Computed values

With TM, we obtain for Pb2GeSn [R-3m] (remark: doubtful: it includes the strain energy of another functional's geometry) a formation energy per atom of 0.31 eV/atom.